Simulation summary

[transition-state theory on HSE06-D3(BJ)//r2SCAN+rVV10] a-HfO2 with a surface OH coverage of 6.7 per nm², HfCl4 adsorbed on a full inhibitor layer of trichloro(propyl)silane (bound by Si(nPr)Cl3 + H* → SiC3H7Cl2* + HCl; 2.5 per nm²), less one molecule per cell,, 1.19 nm² cell (remark: not checked against measurements; one patch of a glass that a learned potential made; with estimated vibrations): Arrhenius E_des for intact molecular desorption at 250 °C = 2.14 eV, log10 of the first-order rate constant for molecular desorption in s⁻¹ at 150 °C = -7.1, log10 of the first-order rate constant for molecular desorption in s⁻¹ at 250 °C = -2.2, log10 of the first-order rate constant for molecular desorption in s⁻¹ at 350 °C = 1.1
[transition-state theory on rev-vdW-DF2//r2SCAN+rVV10] a-SiO2 with a surface OH coverage of 4.1 per nm², trihydrido(trimethylamine)aluminium adsorbed, 1.45 nm² cell (remark: not checked against measurements; one patch of a glass that a learned potential made; the slab has a lower form): Arrhenius E_des for intact molecular desorption at 250 °C = 1.01 eV, log10 of the first-order rate constant for molecular desorption in s⁻¹ at 150 °C = 4.8, log10 of the first-order rate constant for molecular desorption in s⁻¹ at 250 °C = 7.1, log10 of the first-order rate constant for molecular desorption in s⁻¹ at 350 °C = 8.6, log10 of the first-order rate constant for molecular desorption in s⁻¹ at 450 °C = 9.7
[transition-state theory on optB88-vdW//r2SCAN+rVV10] clean tungsten (110) surface, bis(cyclopentadienyl)dimethylhafnium adsorbed on a full inhibitor layer of aniline (bound by aniline → C6H6N* + ½ H2; 2.7 per nm²), less one molecule per cell,, 1.48 nm² cell (remark: not checked against measurements; with estimated vibrations): Arrhenius E_des for intact molecular desorption at 250 °C = 1.03 eV, log10 of the first-order rate constant for molecular desorption in s⁻¹ at 150 °C = 5.4, log10 of the first-order rate constant for molecular desorption in s⁻¹ at 250 °C = 7.8, log10 of the first-order rate constant for molecular desorption in s⁻¹ at 350 °C = 9.4
[transition-state theory on rev-vdW-DF2//r2SCAN+rVV10] clean TiN(100), trihydrido(trimethylamine)aluminium adsorbed, 1.16 nm² cell (remark: not checked against measurements; its electronic state is in doubt): Arrhenius E_des for intact molecular desorption at 250 °C = 1.74 eV, log10 of the first-order rate constant for molecular desorption in s⁻¹ at 150 °C = -2.9, log10 of the first-order rate constant for molecular desorption in s⁻¹ at 250 °C = 1.1, log10 of the first-order rate constant for molecular desorption in s⁻¹ at 350 °C = 3.7, log10 of the first-order rate constant for molecular desorption in s⁻¹ at 450 °C = 5.7
[transition-state theory on r2SCAN+rVV10] clean ruthenium (0001) surface, bis(cyclopentadienyl)cobalt adsorbed on a full inhibitor layer of bis(dimethylamino)dimethylsilane (bound by SiMe2(NMe2)2 → SiC6H17N2* + ½ H2; 1.9 per nm²), 1.57 nm² cell (remark: not checked against measurements; with estimated vibrations): Arrhenius E_des for intact molecular desorption at 250 °C = 0.62 eV, log10(A_des / s⁻¹) for molecular desorption at 250 °C = 16.5, log10 of the first-order rate constant for molecular desorption in s⁻¹ at 150 °C = 9.0, log10 of the first-order rate constant for molecular desorption in s⁻¹ at 250 °C = 10.5, log10 of the first-order rate constant for molecular desorption in s⁻¹ at 350 °C = 11.4
[transition-state theory on r2SCAN+rVV10] clean copper (110) surface, tricarbonyl(trimethylenemethane)ruthenium adsorbed, 1.08 nm² cell (remark: the adsorbed molecule has a nearly broken bond): Arrhenius E_des for intact molecular desorption at 250 °C = 2.90 eV, log10(A_des / s⁻¹) for molecular desorption at 250 °C = 18.7, log10 of the first-order rate constant for molecular desorption in s⁻¹ at 150 °C = -15.9, log10 of the first-order rate constant for molecular desorption in s⁻¹ at 250 °C = -9.2, log10 of the first-order rate constant for molecular desorption in s⁻¹ at 350 °C = -4.8, log10 of the first-order rate constant for molecular desorption in s⁻¹ at 450 °C = -1.6